DFT results

Q: What does HSE (33% exact exchange) defect energies in mass action give for CuI:Li (40% CuBr, [Li] = 10^18 cm⁻³, growth temperature 350 °C, anion share 1)?
A: The log₁₀(p/cm⁻³) is 20.51.

Q: What does r²SCAN give for RbNaZnO2 in C2/c?
A: The ΔHf is -1.5 eV per atom.